At the DFT (r2SCAN) level, the point defect Ga(Al)× (site 1 of 3) in Al₃GaB₂N₆ [Cm] (36-atom supercell, referenced to the pure elements) (remark: doubtful: it includes the strain energy of another functional's geometry) shows a defect formation enthalpy ΔHf of 2.00 eV.

According to r2SCAN+D3(BJ)-ATM, the (110) surface of antifluorite Rb₂Se (17.2 Å slab) has a surface energy σ of 0.29 J m-2.